Computed values

Compound; Case; Functional; Remark; Nearest Al neighbor distance of the Ti solute [Å]; net Bader charge of the Ti solute [e]; V_Voronoi of the Ti solute [Å3]
Ti impurity at the Sigma 11 (332) symmetric tilt boundary about [1-10] in fcc Al; most stable site, solute coverage of 1 atom per 1.12 nm²; r²SCAN; may depend on the cell's size; 2.71; 0.90; 15.6